First-principles data

| Compound | Symmetry | System | Method | Remark | Result |
|---|---|---|---|---|---|
| BH$_2$(AsH$_3$)(g) dissociating to BH$_2$(g) and AsH$_3$(g) | - | - | PBE0-D3(BJ)//ωB97X-D3(BJ) | not checked against measurements; the neutral has a lower form | 0 K bond dissociation energy 1.24 eV |
| wurtzite-structure GaN containing 16.7 at.% magnesium and 16.7 at.% hafnium relative to total cations | - | stress-free, one quasi-random Ga32Mg8Hf8N48 cell | HSE06 | this method missed its lab check | calculated energy band gap (counting any defect levels) 2.88 eV |
| the gas-phase dissociative ionization e⁻ + SnOCl2 → SnOCl + Cl⁺ + 2 e⁻ | - | - | ωB97M-V//ωB97X-D3(BJ) | not checked against measurements | thermodynamic threshold (T = 0 K) 15.71 eV |
| the aqueous cleavage of the Ti-O bond of Ti(OH)2F-OTi(OH)3 (a cluster model of TiO2) by HF | - | 3 further explicit waters, etchant at 1 mol/L, a path on which the metal first binds the new group | r²SCAN-D4/SMD//B3LYP-D4 | this method missed its lab check; the metal has fewer neighbors than in many solids, so may react far more easily than its film; the metal may hold too few waters; ωB97M-V's barriers on metals are below measured ones; forms with a further bridge, which can be much lower, were left out | effective activation Gibbs energy at 25 °C (maximum rise above the lowest preceding minimum, reactants included) 48.7 kJ/mol; log10(k$_{Eyring}$/s⁻¹) per bond at 25 °C with 1 mol/L etchant 4.3 |
| gaseous Hf(NCO)2 | - | name: bis(isocyanato)hafnium | binary-encounter-Bethe (BEB) theory on Hartree-Fock orbitals with an ωB97M-V threshold | not checked against measurements; Hartree-Fock's electronic state may differ from DFT's | maximum total ionisation cross section by electron impact 12.5 Å²; electron kinetic energy at the ionisation cross-section peak (E$_{peak}$) 83 eV |
| gaseous SeH(tBu)⁻ | - | doublet, in loosely held pieces, anion of: (tert-butyl)hydridoselenium | ωB97X-D3(BJ) | the ion is at best metastable | shortest d(Se–H) 1.472 Å; shortest d(Se–C) 4.063 Å |
| gas-phase reaction HfF4(NHMe2) → HfF4 + HNMe2 | - | - | a collision-limit estimate on ωB97M-V//PBE0-D3(BJ) | not checked against measurements | log10 of an upper bound on the high-pressure rate constant in s⁻¹ at 200 °C 5.1; log10 of an upper bound on the high-pressure rate constant in s⁻¹ at 300 °C 7.4; log10 of an upper bound on the high-pressure rate constant in s⁻¹ at 400 °C 8.9 |
| gaseous RhCp(C2H4)(CO)⁺ | - | doublet, cation of: carbonyl(cyclopentadienyl)(ethylene)rhodium | ωB97X-D3(BJ) | - | Hirshfeld atomic charge of Rh 0.41 e; q$_{Hirshfeld}$(Cp) 0.31 e; ethylene ligand charge (Hirshfeld) 0.17 e; Hirshfeld charge on the CO ligand 0.11 e; Hirshfeld spin density on Rh 0.58; Hirshfeld spin on Cp 0.29 |
| N solute atom at the [001] symmetric tilt Σ5 (310) grain boundary in face-centred cubic Ir | - | most stable site, one solute atom per 0.94 nm² | r²SCAN | - | d$_{min}$(N-Ir) at the N solute 1.93 Å; Bader partial charge of the N impurity atom -0.88 e; Voronoi atomic volume of segregated N 10.7 Å^3 |
| gas-phase reaction Hf(MeCp)2(CH3)2 + cyclo[OSiH2OSiH2OSiH2] → Hf(OSiH2OSiH2OSiH2CH3)(MeCp)2(CH3) | - | second reactant: a molecular model of a siloxane ring of three Si; surface modeled: silica | PBE0-D3(BJ)//ωB97X-D3(BJ) | not checked against measurements | ΔH$_r$(T = 298 K) -117.4 kJ/mol |
| rock salt AlN with Be on 6.25% of the cation sites and compensating vacancies on 2.08% of the N sites | - | stress-free, one quasi-random Al45Be3N47 cell | GGA-PBEsol | the same calculation in HSE06 missed its lab check | calculated energy band gap (counting any defect levels) 1.34 eV |
| Ti2AlN | P63/mmc | Al migration by the vacancy mechanism, self-diffusion | optB86b-vdW on r²SCAN geometries | the same calculation in r2SCAN missed its lab check; diffusion in real samples may be far faster | activation energy of diffusion with equilibrium vacancies, referenced to bulk Al 3.85 eV |
| reaction Mo(N(CH3)2)4* → Mo(CH3NCH2)(N(CH3)2)3* + H* on Mo(110) precovered with 11.4 H per nm² | - | 1.75 nm² cell | harmonic transition-state theory on RPBE//rev-vdW-DF2 | may be too fast, as any rise to the separated fragments isn't counted | base-10 logarithm of the reaction probability per incident gas molecule at 300 °C, if not blocked by the layer -22.2 |
| Cp adsorbed on Al/Ni-terminated NiAl(110) precovered with 6.4 Al(CH3) per nm² | - | 0.94 nm² cell | rev-vdW-DF2 | this method missed its lab check on clean surfaces | ΔE$_f$ [CH$_4$(g)/H$_2$(g) reference] 7.09 eV |
| B1 TiC | - | Zn at the Ti position | r²SCAN | not checked against measurements | one third of the trace of the isotropic elastic dipole tensor, Tr(P)/3 (positive if the defect expands the lattice) 3.0 eV |
| atomic N adsorbed on α-quartz SiO2(0001) with 9.7 geminal silanols per nm² | - | coverage 0.70 per nm² | HSE06-D3//r²SCAN+rVV10 | the same calculation in r2SCAN+rVV10 missed its lab check; at best metastable, as a reacted form is lower in r2SCAN+rVV10 | electronic adsorption energy ΔE$_{ads}$, exothermic negative -0.07 eV; adsorption energy relative to ½ N$_2$ 4.83 eV |
| non-crystalline In-Zn oxide of metal composition In:Zn = 2:1 | - | In atom (bonded to 5 O; 3.62 Å from the defect) at an O vacancy holding one H (charge +1; as H on metal; the missing O was bonded to 3 In; nearest metals In at 2.0 Å, In at 2.1 Å, In at 2.8 Å, In at 3.3 Å and In at 3.7 Å) | LAK on r²SCAN geometries | such values missed their lab check, which had only other elements; a learned potential made the glass | C_Q(¹¹⁵In) 246 MHz |
| isolated neutral Ga–Hf diatomic system | - | lowest electronic state found, relative to the separate atoms | scalar-relativistic ωB97M-V | not checked against measurements | two-body interaction energy at 0.35 Å separation 7838.3 eV; two-body interaction energy at 0.4 Å separation 5280.4 eV; two-body interaction energy at 0.45 Å separation 3690.3 eV; two-body interaction energy at 0.5 Å separation 2649.2 eV; two-body interaction energy at 0.6 Å separation 1417.9 eV; two-body interaction energy at 0.7 Å separation 773.3 eV |
| the gas-phase dissociative ionization e⁻ + InCl(AsH3) → In(AsH3) + Cl⁺ + 2 e⁻ | - | - | r²SCAN-D4//ωB97X-D3(BJ) | not checked against measurements | thermodynamic threshold (T = 0 K) 17.50 eV |
| elementary step AlCl$_2$* → AlCl* + Cl* at the Al/Rh-terminated (110) surface of RhAl | - | - | harmonic transition-state theory on optB88-vdW//rev-vdW-DF2 | the same calculation in rev-vdW-DF2 missed its lab check on barriers | log10 of the forward rate constant in s⁻¹ at 200 °C 10.9; log10 of the forward rate constant in s⁻¹ at 300 °C 11.2; log10 of the forward rate constant in s⁻¹ at 400 °C 11.4; 300 °C reverse rate constant per site at unit coverages, log10(k/s⁻¹) 11.2 |
| gas-phase reaction Nb(NtBu)(OiPr)3 → Nb(NtBu)(OH)(OiPr)2 + propene | - | - | transition-state theory on ωB97M(2)//PBE0-D3(BJ) | not checked against measurements | log10 of the first-order rate coefficient at the high-pressure limit, in s⁻¹, at 200 °C -14.9; log10 of the first-order rate coefficient at the high-pressure limit, in s⁻¹, at 300 °C -9.8; log10 of the first-order rate coefficient at the high-pressure limit, in s⁻¹, at 400 °C -6.2 |
| adlayer of dmpd on Ru(0001) | - | 1.59 nm² cell, dmpd: 2,4-dimethylpentadienyl | rev-vdW-DF2 | - | eΦ at an adsorbate coverage of 2.5 per nm² 3.29 eV; Bader net charge per adsorbed species (mean) at 2.5/nm² -0.76 e; eΦ at an adsorbate coverage of 3.8 per nm² 3.71 eV; Bader net charge per adsorbed species (mean) at 3.8/nm² -0.44 e |
| amorphous InGaZnO$_4$ | - | In atom (bonded to 5 O; 3.29 Å from the defect) at an O vacancy holding one H (charge -1; as H on metal; the missing O was bonded to 1 In, 1 Ga and 1 Zn; nearest metals In at 1.8 Å, Zn at 1.9 Å, Ga at 2.1 Å, In at 2.7 Å and In at 3.5 Å) | HSE06 on r²SCAN geometries | such values missed their lab check, which had only other elements; a learned potential made the glass; it may ionize in a larger cell; metals trap two of the electrons, and in HSE06 such forms are almost never as stable as charge +1 | C_Q(¹¹⁵In) -184 MHz |
| gas-phase reaction [Ag(OtBu)]2 → 2 Ag(OtBu) | - | - | PBE0-D3(BJ) | not checked against measurements | heat of dissociation at 298 K 174.7 kJ/mol; entropy change of the reaction at 298 K and 1 bar 181 J/(mol K) |
| bare Cu(100) substrate | - | ordered monolayer of the phosphonic acid C4H11O3P (R-PO(OH)2 → RPO3H* + ½ H2, R = butyl) | BEEF-vdW on rev-vdW-DF2 geometries | not checked against measurements; a small difference, which magnifies errors; at one density or more, a proton has passed between the heads, so the equation gives their average form | grafting energy per additional molecule between grafting densities of 4.51 and 5.26 nm⁻² (negative = favourable) -1.0 eV |
| a free-standing (112) film of 8 cation layers cut from tetragonal (P42/nmc) ZrO2 | - | indexed on a 3.6 × 3.6 × 5.2 Å cell, with 5 H2O taken up on each face per 37 Å² cell | r²SCAN+rVV10 | not checked against measurements; it may have no barrier to the lower form; only metastable | mean d(M–O_3c) at the surface 2.09 Å; avg. Bader charge of surface O (CN = 3) -1.30 e; mean surface M–(μ_1-OH) distance 2.16 Å; average net charge from Bader analysis of surface OH coordinated to 1 metal center -0.70 e; mean cation–OH bond distance for 2-fold coordinated OH at the surface 2.23 Å; mean net Bader charge of OH bridging 2 cations at the surface -0.71 e |
| gas-phase reaction FeCpCl(CO)2 → FeCpCl(CO) + CO | - | - | a collision-limit estimate on CCSD(T)//PBE0-D3(BJ) | not checked against measurements; a ground state's spin is unsure; a large T1 diagnostic | log10 of an upper bound on the high-pressure rate constant in s⁻¹ at 200 °C 4.4; log10 of an upper bound on the high-pressure rate constant in s⁻¹ at 300 °C 7.0; log10 of an upper bound on the high-pressure rate constant in s⁻¹ at 400 °C 8.8 |
| surface dissociation step Ti(NH)Cl3* + * → TiNCl3* + H* on N/Ti-terminated TiN(100) | - | - | rev-vdW-DF2 | this method missed its lab check | transition-state energy relative to the adsorbed reactant 1.54 eV |
| Si0.5Ge0.5(100)-(2×1), with one H on each dimer atom | - | etch step (*Si)SiF3 + HF(g) + H2O(g) → *SiH + H2O(g) + SiF4(g) (HF breaking the last Si-Si back bond, with H2O as the proton's relay; once the site has reacted with 2 HF), at a site where one Si atom starts bonded to F at 1.58, F at 1.59, F at 1.59, Si at 2.33 Å, 1.22 nm² cell | r²SCAN+rVV10 | one random arrangement of the alloy | lower bound on ν‡, the imaginary frequency at the saddle point 80 cm-1 |
| β-Ga$_2$O$_3$ | C2/m, no. 12 | defect pair of H at an interstitial site and N at the O position, charge 0, on the O site with 3 Ga at 1.84 to 1.94 Å, atom: Ga with 3 O at 1.83 to 1.89 Å and 1 N at 1.88 Å, 1.9 Å from the defect | r²SCAN ΔSCF | such values missed their lab check, which had only other elements | Ga 2p core-level shift relative to the same site in the perfect crystal -0.20 eV; Ga 2p core-level shift with respect to the site-averaged pristine bulk value -0.15 eV; initial-state component of the gallium 2p XPS chemical shift, referenced to the same crystallographic site in the defect-free host -0.09 eV; ΔE$_B$(Ga 2p) due to final-state effects (vs. the same site in the pristine host) -0.11 eV |
| zinc-blende SiC | - | W at an interstitial site | HSE06 | a lower state may be missing; this method missed its lab check on levels | zero-phonon line for electron capture in charge state +2 1.17 eV; relaxation energy for electron capture in charge state +2 0.39 eV; mean energy of the phonons coupled to electron capture by a center of charge +2 66 meV; lower-bound estimate of the Huang–Rhys parameter S for electron trapping in charge state +2 5.8; classical electron capture barrier ΔE$_b$ (initial charge +2) 0.40 eV; emission maximum assuming radiative electron capture by a center of charge +2 0.79 eV |
| amorphous Si3N4 with 4.3 NH2 and 4.3 NH per nm² | - | reaction N-H* + MoCl5 → N-MoCl4* + HCl at a full inhibitor layer of HCOOH (bound by HCOOH + NH2* → CHO2* + NH3; 4.3 per nm²), 1.16 nm² cell | r²SCAN+rVV10 | one patch of a glass that a learned potential made; the slab has a lower form | net Bader charge of the reacting N atom at the TS -1.89 e; net Bader charge of the reacting H atom at the TS 0.41 e; net Bader charge of the reacting Mo atom at the TS 2.08 e; net Bader charge of the reacting Cl atom at the TS -0.48 e |